DFT results

## tetragonal Th₃ZrO₈ (No. 121)
r²SCAN with independent particles and HSE06's gap, at 589 nm results
refractive index at a wavelength of 589 nm: 2.09

## cubic RuPtP (No. 216)
r2SCAN results
total magnetic moment per atom: 0.00 μB per atom

## rhombohedral Cu₂NiMnO₆ (No. 146)
r²SCAN+U results
formation energy with respect to competing phases: 35 meV/atom

## monoclinic CsAsF₄ (No. 9)
G0W0 with spin-orbit coupling results
computed E_g: 8.00 eV

## Tm3Zn11 (Immm)
a learned potential, Reuss's bound at 300 K, on a structure that the potential relaxed and DFT didn't results
MLIP-predicted bulk modulus (Reuss average) at room temperature: 77.5 GPa

## AlSbO3 (P-31m)
r²SCAN+D4 results
total magnetic moment per atom: 0.00 μB per atom

## CH (P-3m1)
r²SCAN+rVV10 results
formation energy from the elements: -0.12 eV atom⁻¹

## PBr3 (R-3)
r²SCAN+D4 results
atomic volume: 34.0 A^3/atom